Q: What does PBEsol give for Co2FeB4 (space group Immm)?
A: The DOS within ~0.2 eV of EF is 0.523 states/eV per atom, the DOS spin polarization near EF is -18.67 %, the Voigt–Reuss–Hill shear modulus is 131.9 GPa, the Young's modulus (Voigt–Reuss–Hill average) is 345.2 GPa, the maximum site-projected spin moment is 1.224 Bohr magnetons and the Poisson's ratio from the Hill-averaged bulk and shear moduli is 0.308.

Task: estimate the r2SCAN result for Al3CuCo (space group I4mm) (remark: doubtful: a missing or small moment may come from starting with too little spin, or none).
Answer: DOS within ~0.2 eV of EF 0.396 states/eV per atom

Task: estimate the LDA (VWN) result for TaRuCo2 (space group I4/mmm) (-1.6% biaxial strain in the (001) plane).
Answer: DOS within ~0.2 eV of EF 0.856 states/eV per atom and ⟨vF⟩ 3.011 10⁵ m/s

Q: What does PBEsol give for vanadium trifluoride (VF3) (space group Pm-3m)?
A: The DOS within ~0.2 eV of EF is 0.719 states/eV per atom, the ⟨vF⟩ is 1.979 10⁵ m/s, the DOS spin polarization near EF is 100 %, the Voigt–Reuss–Hill shear modulus is 49.87 GPa, the Young's modulus (Voigt–Reuss–Hill average) is 131.4 GPa and the C11 is 284.9 GPa.